First-principles data

Compound  Space group  Theory  Elastic constant C33 [GPa]  Elastic constant C44 [GPa]  Elastic constant C66 [GPa]  experimental value
NdScO3  Pnma  B3LYP  289  88.4  105  -
chalcopyrite zinc tin arsenide  I-42d, tetragonal  DFT-PBEsol  90.9  42.9  43.0  -
scheelite hafnium germanate  -  DFT (LDA)  372  86.2  103  -
bcc molybdenum  -  DFT-r2SCAN  495  106  106  C44 = 109.2 GPa (single crystal, 273 K)